compound & space group & method & result \\
\hline
CoIrSi & Pnma & r²SCAN & electrons per atom (filled shells, Co 3d) 7.8; band centre from the Fermi level (filled shells, Co 3d) -2.16 eV; electrons per atom (filled shells, Ir 5d) 8.1; band centre from the Fermi level (filled shells, Ir 5d) -3.71 eV; electrons per atom (filled shells, Si 3p) 2.9; band centre from the Fermi level (filled shells, Si 3p) -5.23 eV \\
Ba3Ga2Si3 & Cmcm & r²SCAN & resistivity times mean free path along worst axis 50.5 ×10⁻¹⁶ Ω m² \\